First-principles data

formula	system	method	remark	vacuum level shift on adsorption [eV]
Si2H6 adsorbed on Si(100)-(2×1), with one OH and one H on each dimer, and every OH on the same side of the row	coverage 0.85 per nm², intact	r2SCAN+rVV10	at best metastable, as a reacted form is lower in r2SCAN+rVV10	0.11